Calculated properties

According to DFT (r2SCAN), CsCrS2O8 (space group P321, trigonal) has a largest local spin magnetic moment μ_spin of 2.810 μB.